Simulation summary

Q: What does mBJ give for Cd2 Ge1 N4 Si1 (I$\bar{4}$2m, no. 121) (under biaxial strain of +3% in the (001) plane, other dimensions fixed)?
A: The calculated band gap is 1.19 eV.

Task: estimate the HSE result for Co2 Ni5 Sn1 (I4/mmm, no. 139).
Answer: calculated band gap 0.00 eV

Q: What does HSE give for Hf2 O8 Ti1 Zr1 (C2/m, no. 12) (+0.5% isotropic strain within the (001) plane)?
A: The calculated band gap is 4.15 eV.

Task: estimate the BLYP result for Co2 Fe1 Rh1 (I$\bar{4}$m2, no. 119).
Answer: calculated band gap 0.00 eV

Task: estimate the MVS result for Cl4 Cu4 I2 K1 Rb1 (Pm, no. 6) (+4.5% isotropic strain within the (100) plane).
Answer: calculated band gap 2.76 eV

Task: estimate the HSE result for TaPt2S4Te2 (C2/m).
Answer: calculated band gap 0.00 eV

Task: estimate the HSE12 result for Pt5 S1 Se4 Te5 (P3m1, no. 156).
Answer: calculated band gap 0.00 eV

Task: estimate the WC result for Hf2 Si3 Ti2 (C2/m, no. 12).
Answer: calculated band gap 0.00 eV

Task: estimate the HSE result for Ba3 Cd1 Ga3 Sr3 Zn2 (Imm2, no. 44) (at the lattice parameters of Ba$_3$Sr$_3$Zn$_2$CdSn$_3$).
Answer: calculated band gap 0.00 eV

Q: What does r²SCAN give for O4 Ti1 V1 (I$\bar{4}$m2, no. 119) (-0.75% isotropic strain within the (001) plane)?
A: The calculated band gap is 0.00 eV.

Task: estimate the WC result for Li1 Na1 O4 W1 (I$\bar{4}$, no. 82).
Answer: calculated band gap 5.03 eV

Q: What does vdW-DF3-opt1 give for C$_3$H$_9$ClSi (P2$_1$/m, no. 11) (at 0.5 GPa)?
A: The calculated band gap is 5.81 eV.

Q: What does HSE give for Sb4 Se7 Sn1 (P$\bar{3}$m1, no. 164)?
A: The calculated band gap is 0.29 eV.

Task: estimate the HSE06+D3 result for H2 O1 Se1 (Pca2$_1$, no. 29) (at 1.5 GPa).
Answer: calculated band gap 3.22 eV

Q: What does r²SCAN give for AuAl8 (I4/mmm) (+0.75% biaxial strain in the (100) plane)?
A: The calculated band gap is 0.00 eV.

Task: estimate the HSE result for monoclinic BaBiO$_3$ (C2/m, no. 12) ([001] axis strained uniaxially by -1.5%).
Answer: calculated band gap 0.87 eV

Q: What does OFR2 give for AgAuGa2S8 (P-1)?
A: The calculated band gap is 0.00 eV.

Q: What does OFR2 give for IrRuZnGa (F-43m) (+1% biaxial strain in the (110) plane)?
A: The calculated band gap is 0.00 eV.

Task: estimate the HSE12s+SOC result for C$_{18}$H$_4$Cl$_4$As$_4$S$_4$ (P$\bar{1}$, no. 2) ([001] axis strained uniaxially by -1.5%).
Answer: calculated band gap 1.43 eV

Task: estimate the HSE result for Co1 Ge1 Zr1 (Pnma, no. 62) ([010] axis strained uniaxially by -1%).
Answer: calculated band gap 0.00 eV

Q: What does r²SCAN+D3(BJ)-ATM give for C$_2$H$_6$Hg (P2$_1$/c, no. 14) (shear strain of +2.25% between the [001] and [010] directions)?
A: The calculated band gap is 4.39 eV.

Task: estimate the M05-2X result for Si1 Sn1 (I$\bar{4}$, no. 82) (-0.8% isotropic strain within the (001) plane) (remark: doubtful: the step to a band edge, which was taken from another method's bands, may not hold here).
Answer: calculated band gap 2.63 eV

Q: What does HSE give for Bi2 Ca4 O1 (I4/mmm, no. 139) ([100] axis strained uniaxially by +1.5%)?
A: The calculated band gap is 1.43 eV.

Q: What does HSEsol give for H1 S1 Sc1 Se1 (Cmc2$_1$, no. 36) (under biaxial strain of +3% in the (010) plane, other dimensions fixed)?
A: The calculated band gap is 2.09 eV.